DFT results

[r2SCAN+rVV10] CaSb₂ [P2₁/m]: field gradient Vzz (Ca) = 0.97 ×10²¹ V/m², field gradient's asymmetry (Ca) = 0.16, quadrupole coupling size (Ca) = 0.953 MHz, highest NQR line (Ca) = 0.204 MHz
[r2SCAN shifted to the HSE06 gap] Cr₅InS₈ [C2/m]: calculated onset above band gap = 0.59 eV, onset of direct absorption at 10 per μm = 2.52 eV, direct absorption at 589 nm = 0.00 per μm, efficiency of an ideal solar cell 0.5 μm thick by direct absorption = 11.5 %
[DFT (r2SCAN)] NaKSi₂O₅ [P2₁/c]: electron effective mass = 0.48 m_e
[DFT (r2SCAN)] Ca2Os2Ge2C [C2/m]: unscreened plasma energy of free electrons = 3.42 eV, least unscreened plasma energy over polarisations = 1.99 eV, lowest plasmon = 16.61 eV, sunlight absorbed by an opaque piece = 55 %, daylight through a 10 nm film = 35 %, width of hyperbolic range = 0.00 eV
[DFT (r2SCAN)] Pd₂IrMg₈ [Immm]: formation energy = -0.4 eV/atom
[r2SCAN+rVV10] IrRhRbSb₂ [I4̄m2]: formation energy = -0.4 eV/atom
[r2SCAN+rVV10] La4GeSeS2 [P2/m]: mean interband ε2 from 800 to 2500 nm = 5.5
[DFT (r2SCAN)] CoMn₃As₄ [P2/m]: states at the Fermi level per eV per atom of its element (Mn 3d) = 0.31, states at the Fermi level per eV per atom of its element (Co 3d) = 0.39, states at the Fermi level per eV per atom of its element (As 4s) = 0.030, states at the Fermi level per eV per atom of its element (As 4p) = 0.29
[DFT (r2SCAN)] GaZn₂NaS₄ [I4̄2m]: calculated least direct gap = 2.69 eV
[DFT (r2SCAN)] Zr4CuSi4 [C2/m]: mean Bader basin volume (Zr) = 15.0 Å³, mean Bader basin volume (Cu) = 14.9 Å³, mean Bader basin volume (Si) = 19.4 Å³
[DFT (r2SCAN)] Ag₂Pd₃Mg [Cmmm]: electrons per atom (filled shells, Pd 4d) = 9.6, band centre from the Fermi level (filled shells, Pd 4d) = -2.33 eV, electrons per atom (filled shells, Ag 4d) = 9.8, band centre from the Fermi level (filled shells, Ag 4d) = -4.30 eV
[DFT (r2SCAN)] Sr3Th3NpN8 [R-3m]: electron density of states mass = 1.5 m_e, effective density of conduction states at 300 K = 4.8e+19 per cm³, distance to the next conduction band of its spin = 0.07 eV, hole mass = 46 m_e, hole density of states mass = 11 m_e, effective density of valence states at 300 K = 8.9e+20 per cm³
[DFT (r2SCAN)] Ga₆ZnPb₅S₁₅ [Ama2]: nearest neighbours (Ga–S) = 2.21 Å, nearest neighbours (Zn–S) = 2.34 Å, nearest neighbours (Pb–S) = 2.73 Å
[DFT (r2SCAN)] Ca2Ag2Zn15 [R-3m]: electrons per atom (filled shells, Ag 4d) = 9.9, band centre from the Fermi level (filled shells, Ag 4d) = -5.31 eV, electrons per atom (filled shells, Zn 3d) = 10, band centre from the Fermi level (filled shells, Zn 3d) = -7.73 eV
[DFT (r2SCAN)] RuNd₂NaO₆ [P2₁/c]: mean Bader charge (Na) = 0.86 e, mean Bader charge (Nd) = 2.22 e, mean Bader charge (Ru) = 2.10 e, mean Bader charge (O) = -1.23 e
[DFT (r2SCAN)] HfIrAu [I4mm]: colour CIELAB (L*) = 70, colour CIELAB (a*) = 0.00, colour CIELAB (b*) = -3, colour CIELAB (C*) = 3